DFT results

crystal & space group & measured & theory & band gap with spin-orbit coupling in r2SCAN [eV] \\
\hline
CdAs2 & I4122 & band gap = 1.0 eV (approximate value, crystalline) & r²SCAN with spin-orbit coupling & 0.63 \\
Mg2Sn2Sb3P & C2 & - & r²SCAN with spin-orbit coupling & 0.77 \\